Calculated properties

LAK on r2SCAN geometries run on amorphous In-Ga-O with In:Ga = 1:5, O atom (bonded to 3 Ga; 3.49 Å from the defect) at an O vacancy with one H 4.1 Å away (charge +1; as H on metal; the missing O was bonded to 3 Ga; the metals nearest to the vacant site are Ga at 2.2 Å, Ga at 2.6 Å, Ga at 2.9 Å, Ga at 3.1 Å and Ga at 3.1 Å) (remark: such values missed their lab check; a learned potential made the glass) finished: quadrupole coupling C_Q of ¹⁷O = 6.07 MHz
r²SCAN run on a-In–Ga–Zn–O with cation ratio In:Ga:Zn = 3:2:1, O atom (bonded to 1 In, 1 Ga and 1 Zn; 3.69 Å from the defect) at an O vacancy holding two H (charge 0; as two H on metals; the missing O was bonded to 1 In, 1 Ga and 1 Zn; nearest metals Ga at 1.8 Å, Zn at 1.9 Å, In at 2.2 Å, Ga at 3.2 Å and Ga at 3.5 Å) (remark: such values missed their lab check; a learned potential made the glass) finished: quadrupole coupling C_Q of ¹⁷O = 4.87 MHz, field-gradient asymmetry η = 0.67
HSE06 on r2SCAN geometries run on amorphous Ga-Zn-O with Ga:Zn = 2:1, O atom (bonded to 1 Ga and 2 Zn; 3.18 Å from the defect) at an O vacancy holding two H (charge +2; as one H on metal and a hydroxyl; the missing O was bonded to 2 Ga and 1 Zn; nearest metals Zn at 1.7 Å, Ga at 1.8 Å, Ga at 3.1 Å, Ga at 3.3 Å and Ga at 3.3 Å) (remark: such values missed their lab check; a learned potential made the glass; includes a lasting rearrangement of the glass) finished: quadrupole coupling C_Q of ¹⁷O = -3.70 MHz
HSE06 on r2SCAN geometries run on amorphous In-Ga-Zn oxide (In:Ga:Zn = 1:4:1), O atom (bonded to 1 In and 2 Ga; 3.85 Å from the defect) at an O vacancy with one H 2.0 Å away (charge -1; as H on metal; the missing O was bonded to 1 In and 2 Ga; the metals nearest to the vacant site are Ga at 1.5 Å, In at 1.6 Å, Ga at 2.3 Å, Ga at 3.3 Å and Zn at 3.6 Å) (remark: such values missed their lab check; a learned potential made the glass; metals trap two of the electrons, and in HSE06 such forms are almost never as stable as charge +1) finished: quadrupole coupling C_Q of ¹⁷O = 7.18 MHz
HSE06 on r2SCAN geometries run on a-In–Ga–Zn–O with cation ratio In:Ga:Zn = 3:1:1, O atom (bonded to 3 In and 1 Zn at 2.03 to 2.22 Å), undefected host, quenched structure no. 8 (remark: such values missed their lab check; a learned potential made the glass) finished: quadrupole coupling C_Q of ¹⁷O = 2.38 MHz
r²SCAN run on amorphous In-Zn oxide (In:Zn = 2:1), O atom (bonded to 4 In and 1 Zn; 2.26 Å from the defect) at an O vacancy (charge +2; the missing O was bonded to 3 In; nearest metals In at 1.9 Å, In at 2.2 Å, In at 2.5 Å, In at 3.0 Å and In at 3.2 Å) (remark: such values missed their lab check; a learned potential made the glass) finished: quadrupole coupling C_Q of ¹⁷O = 1.79 MHz, field-gradient asymmetry η = 0.75
LAK on r2SCAN geometries run on amorphous Ga-Zn oxide (Ga:Zn = 1:5), O atom (bonded to 1 Ga and 3 Zn; 2.72 Å from the defect) at an O vacancy holding one H (charge +1; as H on metal; the missing O was bonded to 1 Ga and 2 Zn; nearest metals Zn at 1.7 Å, Zn at 1.9 Å, Ga at 2.4 Å, Zn at 2.8 Å and Zn at 2.8 Å) (remark: such values missed their lab check; a learned potential made the glass) finished: quadrupole coupling C_Q of ¹⁷O = -2.55 MHz
HSE06 on r2SCAN geometries run on amorphous In-Ga-O with In:Ga = 1:2, O atom (bonded to 2 In and 1 Ga at 1.84 to 2.09 Å), undefected host, quenched structure no. 3 (remark: such values missed their lab check; a learned potential made the glass) finished: quadrupole coupling C_Q of ¹⁷O = 5.17 MHz
LAK on r2SCAN geometries run on a-In–Ga–Zn–O with cation ratio In:Ga:Zn = 2:1:1, O atom (bonded to 2 In and 2 Zn; 3.74 Å from the defect) at an O vacancy holding one H (charge +1; as H on metal; the missing O was bonded to 3 In; nearest metals In at 1.9 Å, In at 2.1 Å, In at 2.3 Å, In at 3.1 Å and Ga at 3.3 Å) (remark: such values missed their lab check; a learned potential made the glass) finished: quadrupole coupling C_Q of ¹⁷O = 1.26 MHz
HSE06 on r2SCAN geometries run on a-In–Ga–Zn–O with cation ratio In:Ga:Zn = 2:1:3, O atom (bonded to 1 Ga and 2 Zn; 2.46 Å from the defect) at an O vacancy holding one H (charge -1; as H on metal; the missing O was bonded to 1 In, 1 Ga and 1 Zn; nearest metals Zn at 1.7 Å, Ga at 1.7 Å, In at 2.3 Å, In at 2.8 Å and Zn at 3.2 Å) (remark: such values missed their lab check; a learned potential made the glass; it may ionize in a larger cell; metals trap two of the electrons, and in HSE06 such forms are almost never as stable as charge +1; the sign means little, as η is near 1) finished: quadrupole coupling C_Q of ¹⁷O = -4.68 MHz
r²SCAN run on am-Ga2O3, O atom (bonded to 3 Ga at 1.85 to 2.01 Å), undefected host, quenched structure no. 8 (remark: such values missed their lab check; a learned potential made the glass) finished: quadrupole coupling C_Q of ¹⁷O = 5.66 MHz, field-gradient asymmetry η = 0.21
HSE06 on r2SCAN geometries run on a-In–Ga–Zn–O with cation ratio In:Ga:Zn = 2:3:1, O atom (bonded to 3 Ga; 3.34 Å from the defect) at interstitial H (charge -1; as a hydroxyl; nearest metals Ga at 2.4 Å, Ga at 2.5 Å, In at 2.6 Å, Ga at 2.8 Å and In at 3.2 Å) (remark: such values missed their lab check; a learned potential made the glass; the structure isn't a minimum in HSE06; metals trap two of the electrons, and in HSE06 such forms are almost never as stable as charge +1) finished: quadrupole coupling C_Q of ¹⁷O = 6.25 MHz